Calculated properties

| Compound | Symmetry | System | Functional | Remark | Ionization energy [eV] |
|---|---|---|---|---|---|
| MgTe2 | Pnnm | (010) surface, 7.0 Å film | HSE06 | - | 5.29 |
| GaAl2As3 | Pmn21 | (100) surface, 10.0 Å film | r2SCAN+SOC | - | 5.45 |
| BaSrBiAt | R3m, No. 160 | (11-20) slab, d_slab = 10.0 Å | HSE06 | - | 3.76 |
| In₃Ga₅Se₄S₄ | Pm, No. 6 | two-dimensional crystal, 1-layer slab | rVV10 | doubtful | 6.04 |
| SrCuSeF | P4/nmm, No. 129 | (100) slab, d_slab = 8.0 Å | N12-SX | - | 4.22 |
| Ca₃STe₂ | P6₃/mmc, No. 194 | (10-10) slab, d_slab = 7.3 Å | sX-LDA | doubtful: the cells may differ in a second way, such as a distortion that only some of them made, so their differences needn't come from the stated change | 4.34 |
| SrI₂ | R-3m, No. 166 | two-dimensional crystal, 1-layer slab | HISS | - | 7.98 |
| InGeS₃ | - | zinc incorporated on the indium sublattice in a sheet, site fraction 1/8 | HSE06 | doubtful: the k-mesh, or the interpolation on it, may be too coarse | 6.64 |
| Ga3AlN4 | Cm | (010) surface, 4.7 Å film | r2SCAN | - | 5.70 |
| Ga₄SiO₈ | C2/m, No. 12 | (001) slab, d_slab = 22.6 Å | BEEF-vdW | - | 6.90 |
| InGaPSb | Pmm2 | (100) surface, 6.3 Å film | r2SCAN | - | 4.66 |
| Li2PdI6 | P-31m | sheet, 2 layers | HSE06+D3 | - | 6.64 |